Calculated properties

DFT (r2SCAN) predicts that TiSnO4 [I-4m2] has a κ_L perpendicular to c at room temperature of 14.01 W/m-K and a c-axis lattice thermal conductivity at room temperature of 6.390 W/m-K.
DFT (PBEsol) gives GaAlN₂ [R3̄m, rhombohedral] (remark: doubtful: two programs disagree under PBEsol) a κ_L perpendicular to c at room temperature of 18.25 W/m-K.
DFT (PBEsol) predicts that BaAlBO₃F₂ [P6₃/m, hexagonal] (remark: doubtful) has a κ_L perpendicular to c at room temperature of 2.432 W/m-K.
DFT (r2SCAN) predicts that BeCd₂Hg₃Te₆ [P3m1, trigonal] (remark: doubtful) has a κ_L perpendicular to c at room temperature of 0.797 W/m-K and a c-axis lattice thermal conductivity at room temperature of 0.651 W/m-K.
DFT (r2SCAN) predicts that InGa₄Al₂Sb₇ [R3m, rhombohedral] (remark: doubtful) has a κ_L perpendicular to c at room temperature of 20.54 W/m-K and a c-axis lattice thermal conductivity at room temperature of 12.92 W/m-K.
DFT (r2SCAN) gives MgCN2 [R-3m] a κ_L perpendicular to c at room temperature of 26.86 W/m-K and a c-axis lattice thermal conductivity at room temperature of 30.52 W/m-K.
As measured, AgInTe2 (chalcopyrite, I-42d) has a thermal conductivity of 0.8 W/(m K) (polycrystal, total thermal conductivity) and a thermal conductivity of 0.015 W/(cm K). DFT (PBEsol) gives AgInTe₂ (silver indium telluride) [P4̄m2, tetragonal] (remark: doubtful: two programs disagree under PBEsol) a κ_L perpendicular to c at room temperature of 3.090 W/m-K and a c-axis lattice thermal conductivity at room temperature of 2.821 W/m-K.
DFT (r2SCAN) predicts that BeZnS₂ [P4̄m2, tetragonal] has a κ_L perpendicular to c at room temperature of 30.55 W/m-K and a c-axis lattice thermal conductivity at room temperature of 21.02 W/m-K.
DFT (PBEsol) predicts that InGa₂Bi₃ [I4̄m2, tetragonal] (remark: doubtful; metallic, and in good metals electrons carry most of the heat; the lattice part leaves out scattering by electrons, so may be too high) has a κ_L perpendicular to c at room temperature of 4.368 W/m-K.
DFT (PBEsol) predicts that AgCuIn₂S₄ [I4̄, tetragonal] (remark: doubtful) has a κ_L perpendicular to c at room temperature of 3.888 W/m-K.
DFT (r2SCAN) gives B₂NP [I4̄2d, tetragonal] (remark: doubtful) a κ_L perpendicular to c at room temperature of 179.0 W/m-K.
DFT (PBEsol) predicts that InGa₄Al₂As₇ [R3m, rhombohedral] (remark: doubtful) has a κ_L perpendicular to c at room temperature of 20.24 W/m-K and a c-axis lattice thermal conductivity at room temperature of 11.23 W/m-K.
DFT (PBEsol) gives GeSiC2 [R3m] (at 5 GPa) (remark: doubtful: two programs disagree under PBEsol) a κ_L perpendicular to c at room temperature of 231.2 W/m-K.
DFT (r2SCAN) predicts that Sn₃Si₄Ge₇ [R3m, rhombohedral] (remark: doubtful) has a κ_L perpendicular to c at room temperature of 29.62 W/m-K.
DFT (r2SCAN) predicts that Sc₂ZnO₄ [R3m, rhombohedral] (pressure: 12 GPa) (remark: doubtful) has a κ_L perpendicular to c at room temperature of 7.813 W/m-K.
DFT (PBEsol) predicts that α-lithium oxide (+1.5% [111] uniaxial strain) (remark: doubtful) has a κ_L perpendicular to c at room temperature of 19.80 W/m-K, a c-axis lattice thermal conductivity at room temperature of 18.15 W/m-K and an average lattice thermal conductivity of the isotopically pure crystal at room temperature of 19.82 W/m-K.
DFT (PBEsol) predicts that CdHgSe₂ [P3m1, trigonal] ((3,3) superlattice) has a κ_L perpendicular to c at room temperature of 1.466 W/m-K.
DFT (r2SCAN) gives KPbSb [P6₃mc, hexagonal] (remark: doubtful) a κ_L perpendicular to c at room temperature of 1.600 W/m-K.
Experimentally, unstrained Y2O3 (Ia-3) has a thermal conductivity of 13.5 W/(m K) (approximate value). DFT (r2SCAN) gives A-type yttrium oxide [P3̄m1, trigonal] (+2.25% [11̄00] uniaxial strain) (remark: doubtful: two programs disagree under PBEsol) a κ_L perpendicular to c at room temperature of 5.579 W/m-K.
DFT (PBEsol) predicts that CuPN2 [I-42d] (remark: doubtful) has a κ_L perpendicular to c at room temperature of 12.39 W/m-K.
Measurements on GeTe (rhombohedral, R3m) find a thermal conductivity of 3.37 W/(m K) (polycrystal, 7.8e+20 carriers per cm³, 298 K, lattice part). Measurements on unstrained GeTe (R3m) find a thermal conductivity of 4.4 W/(m K). DFT (PBEsol) predicts that rhombohedral germanium telluride (-2.4% (101̄0) biaxial strain) (remark: doubtful: a label or description may not fit the structure that was computed) has a κ_L perpendicular to c at room temperature of 4.477 W/m-K and a c-axis lattice thermal conductivity at room temperature of 5.222 W/m-K.
Experiment gives CdSe (hexagonal, point group 6mm, P63mc) a thermal conductivity of 6.2 W/(m K) (single crystal, in the basal plane, 293 K). DFT (r2SCAN) gives CdSe [P42/mnm] (remark: doubtful) a κ_L perpendicular to c at room temperature of 2.502 W/m-K.
DFT (r2SCAN) predicts that ZnTiN₂ (zinc titanium nitride) [I4̄2d, tetragonal] (remark: doubtful: two programs disagree under PBEsol) has a κ_L perpendicular to c at room temperature of 26.27 W/m-K.
DFT (PBEsol) gives Pb₃CdS₂Se₂ [R3m, rhombohedral] (remark: doubtful) a κ_L perpendicular to c at room temperature of 0.891 W/m-K.